First-principles data

compound	symmetry	case	theory	theoretical lowest direct band-gap energy E_dir [eV]
AlB2PAs2	Imm2, orthorhombic	-	HSE06	2.084
CdZn2Se3	P3m1	at 3 GPa	QSGW	2.594